Computed values

Formula & System & Theory & Remark & Stable charge with the Fermi level at the VBM of β-Ga2O3 [e] & Stable charge with the Fermi level at the CBM of β-Ga2O3 [e] \\
\hline
single O vacancy in the near-interface region of an amorphous Al$_2$O$_3$/($\bar{2}$01)-oriented β-Ga$_2$O$_3$ structure & 0.8 Å into the β-Ga2O3 from interface 2, at a site bonded to 3 Ga & HISS & one site in one model; shallow levels aren't counted; includes a wider rearrangement of the stack & 2 & 0.00 \\